DFT results

## Ge–Si bond cleavage in Ge(SiH3)(OH)2-SiH3 (a cluster model of SiGe) by HF in aqueous solution, microsolvated by 6 extra waters, 1 mol/L etchant, associative route
PBE0-D3(BJ)/SMD//B3LYP-D4 results
remark: this method missed its lab check
G(reactant complex) − G(separated reactants) at 25 °C: 11.5 kJ/mol
Gibbs free energy of the first transition state (Ge-F bond formation) relative to the separated reactants at 25 °C: 51.5 kJ/mol
Gibbs free energy at 25 °C of adduct intermediate Int1 referenced to the infinitely separated reactants: 44.3 kJ/mol
G_rel(TS2) at 25 °C (Ge–Si bond rupture, isolated reactants = 0): 139.9 kJ/mol
ΔG(separated reactants → Int2) at 25 °C, with the bond cleaved and a new substituent on the central atom: 135.0 kJ/mol
Gibbs free energy of TS3 (2 H transfers) relative to the separated reactants at 25 °C: 140.0 kJ/mol

## aqueous-phase reaction of OH⁻ with Si(SiH3)2(OH)-SiH3 (Si cluster model) that breaks the Si-Si bond, microsolvated by 4 extra waters, 1 mol/L etchant, associative route
PBE0-D3(BJ)/SMD//B3LYP-D4 results
remark: this method missed its lab check
G(reactant complex) − G(separated reactants) at 25 °C: -17.8 kJ/mol
free energy of TS1 (Si–O formation with H transfer) relative to the isolated reactants at 25 °C: 28.9 kJ/mol
Gibbs free energy at 25 °C of adduct intermediate Int1 referenced to the infinitely separated reactants: 16.1 kJ/mol
relative Gibbs energy of TS2 (Si-Si cleavage, 25 °C, separated reactants = 0): 35.8 kJ/mol
ΔG(separated reactants → Int2) at 25 °C, with the bond cleaved and a new substituent on the central atom: 8.6 kJ/mol
Gibbs free energy of TS3 (H transfer) relative to the separated reactants at 25 °C: 8.6 kJ/mol

## In–N bond cleavage in In(OH)2(H2O)-NH2 (a cluster model of InN) by HBr in aqueous solution, with 3 extra waters treated explicitly, 1 mol L⁻¹ preassembled etchant, metal first coordinates the incoming group
PBE0-D3(BJ)/SMD//B3LYP-D4 results
remark: this method missed its lab check; includes the metal's uptake of water; the metal may hold too few waters
G(reactant complex) − G(separated reactants) at 25 °C: -52.8 kJ/mol
intermediate free energy referenced to the free reactants (bond not yet broken, entering group other than water bonded to the metal, 25 °C): -68.3 kJ/mol
G_rel of the product complex (25 °C, reference: infinitely separated reactants): -54.7 kJ/mol

## wet-etch step cleaving the Ge-H bond of Ge(SiH3)3-H (SiGe cluster model) with OH⁻ and N(CH3)4⁺ in water, reactants plus 3 explicit H2O, preformed etchant complex conc. 1 M, direct non-adduct route
r2SCAN-D4/SMD//B3LYP-D4 results
remark: this method missed its lab check
G(reactant complex) − G(separated reactants) at 25 °C: 32.0 kJ/mol
G(intermediate) − G(separated reactants) at 25 °C (bond broken, new group on the center): 109.5 kJ/mol
G_rel of the product complex (25 °C, reference: infinitely separated reactants): 17.6 kJ/mol

## cleavage of the Ti–O bond of the titanium silicate cluster model Ti(OSiH3)2(OH)-OSiH3 by OH⁻ in water, 3 additional explicit water molecules, 1 M etchant, hydrolysis
r2SCAN-D4/SMD//B3LYP-D4 results
remark: this method missed its lab check; includes the metal's uptake of water; the metal may hold too few waters; forms with a further bridge, which can be much lower, were left out
G(reactant complex) − G(separated reactants) at 25 °C: -29.7 kJ/mol
ΔG(separated reactants → TS) at 25 °C for Ti–O rupture: -1.2 kJ/mol
G_rel of the product complex (25 °C, reference: infinitely separated reactants): -19.2 kJ/mol

## Si(OH)F-Si + NH2O⁻ reaction in water (Si–Si cleavage, (100)-like edge of the H-capped Si10 cage), microsolvated by 3 extra waters, 1 mol/L etchant, associative route
ωB97M-V/SMD//B3LYP-D4 results
remark: this method missed its lab check
G(reactant complex) − G(separated reactants) at 25 °C: -33.3 kJ/mol
free energy of TS1 (Si–O formation with H transfer) relative to the isolated reactants at 25 °C: -10.3 kJ/mol
Gibbs free energy at 25 °C of adduct intermediate Int1 referenced to the infinitely separated reactants: -46.1 kJ/mol
relative Gibbs energy of TS2 (Si-Si cleavage, 25 °C, separated reactants = 0): -28.8 kJ/mol
ΔG(separated reactants → Int2) at 25 °C, with the bond cleaved and a new substituent on the central atom: -39.5 kJ/mol
Gibbs free energy of TS3 (H transfer) relative to the separated reactants at 25 °C: -31.7 kJ/mol

## wet-etch step in which HF and H3O⁺ in water jointly break the Hf-O bond of the HfO2 cluster model HfF3-OHf(OH)3, with 3 extra waters treated explicitly, 1 mol L⁻¹ preassembled etchant, metal first coordinates the incoming group
r2SCAN-D4/SMD//B3LYP-D4 results
remark: this method missed its lab check; a structure keeps a stray imaginary mode; includes the metal's uptake of water; the metal may hold too few waters; forms with a further bridge, which can be much lower, were left out
G(reactant complex) − G(separated reactants) at 25 °C: -149.8 kJ/mol

## breaking of the Si-N bond of the SiN_x model cluster Si(NH2)3-NHSi(OH)3 by the HF/H3O⁺ pair in water, 3 more waters included explicitly, 1 mol dm⁻³ etchant with its components already associated, proceeds associatively
PBE0-D3(BJ)/SMD//B3LYP-D4 results
remark: this method missed its lab check
G(reactant complex) − G(separated reactants) at 25 °C: -50.4 kJ/mol
ΔG_TS2 relative to the free reactants (Si-O bond forming, T = 25 °C): -74.7 kJ/mol

## aqueous cleavage of the Si-C bond of SiF3-CH2SiH3 (a cluster model of SiC or SiCO) by HF with H3O⁺, 3 more waters included explicitly, 1 mol dm⁻³ etchant with its components already associated, proceeds associatively
ωB97M-V/SMD//B3LYP-D4 results
remark: this method missed its lab check
G(reactant complex) − G(separated reactants) at 25 °C: 31.4 kJ/mol
free energy of TS1 (Si–F formation with H transfer) relative to the isolated reactants at 25 °C: 48.3 kJ/mol
ΔG of the adduct intermediate with respect to the separate reactants at 25 °C: 37.6 kJ/mol
ΔG‡(TS2) with respect to the separated reactants for Si–C scission with H transfer at 25 °C: 150.2 kJ/mol
G_rel of the product complex (25 °C, reference: infinitely separated reactants): -41.4 kJ/mol

## HF2⁻-mediated cleavage of the Si–N bond in the Si-rich SiN_x cluster Si(SiH3)2(NH2)–NHSiH3 in aqueous solution, microsolvated by 3 extra waters, 1 mol/L etchant, associative route
LC-ωPBE-D3(BJ)/SMD//B3LYP-D4 results
remark: this method missed its lab check
G(reactant complex) − G(separated reactants) at 25 °C: 24.2 kJ/mol
Gibbs free energy at 25 °C of adduct intermediate Int1 referenced to the infinitely separated reactants: -18.7 kJ/mol
ΔG_TS2 relative to the free reactants (Si-F bond forming, T = 25 °C): 36.1 kJ/mol
relative Gibbs energy of the adduct INT2 (25 °C, separated reactants as zero): 9.4 kJ/mol
Gibbs free energy change for forming the third intermediate (adduct) from the isolated reactants at 25 °C: 17.0 kJ/mol
ΔG(TS4) vs. separated reactants (H transfer, 25 °C): 33.6 kJ/mol

## reaction in which H2O2 oxidizes the Si-Si bond of the silicon model cluster Si(SiH3)(OH)2-SiH3 in water, explicit solvation by 4 extra waters, 1 molar etchant, oxidation in more than one elementary step
PBE0-D3(BJ)/SMD//B3LYP-D4 results
remark: this method missed its lab check
G(reactant complex) − G(separated reactants) at 25 °C: 10.2 kJ/mol
ΔG of the adduct intermediate with respect to the separate reactants at 25 °C: 70.5 kJ/mol
Gibbs energy at 25 °C of the second activated complex (formation of Si–O, scission of Si–Si and O–O, transfer of hydrogen) taking the separated reactants as zero: 75.5 kJ/mol
G_rel of the product complex (25 °C, reference: infinitely separated reactants): -514.8 kJ/mol

## aqueous Si-Br hydrolysis on post-halogen-etch Si (Si(SiH3)3-Br cluster) with H3O⁺ as the acid, microsolvated by 2 extra waters, 1 mol/L etchant, associative route
PBE0-D3(BJ)/SMD//B3LYP-D4 results
remark: this method missed its lab check; probably too high, as the hydronium must stay beside the bond
G(reactant complex) − G(separated reactants) at 25 °C: 34.4 kJ/mol
ΔG of the adduct intermediate with respect to the separate reactants at 25 °C: 60.0 kJ/mol
G_rel of the product complex (25 °C, reference: infinitely separated reactants): 68.4 kJ/mol